First-principles data

We ran PBEsol (partly with r2SCAN force constants) + T-matrix and Boltzmann transport on Fe at the C position in 4H-SiC (space group P6<sub>3</sub>mc, #186) (4H phase, quasicubic C site, +2 charge state, spin moment 2 μ<sub>B</sub>, Fe displaced from the lattice site, without scattering by free carriers, defect density 1e20 cm⁻³) (remark: the same calculation in r2SCAN missed its lab check on dopants that give free carriers; the defect's scattering is probably a little low; leaves out scattering by the defect's spin or reorientation; from a small supercell, whose images affect the defect strongly; rough, as it relaxed to another structure than r2SCAN's; that move may be an artifact of one k-point; sensitive to a small gap between the defect's levels) and found that its average rate of phonon scattering by defects at 2 THz from bond-stiffness changes alone is 1.5 ns⁻¹, its average rate of phonon scattering by defects at 3 THz from bond-stiffness changes alone is 14 ns⁻¹, its average rate of phonon scattering by defects at 4 THz from bond-stiffness changes alone is 180 ns⁻¹, its average rate of phonon scattering by defects at 6 THz from bond-stiffness changes alone is 160 ns⁻¹, its average rate of phonon scattering by defects at 8 THz from bond-stiffness changes alone is 180 ns⁻¹ and its average rate of phonon scattering by defects at 12 THz from bond-stiffness changes alone is 170 ns⁻¹.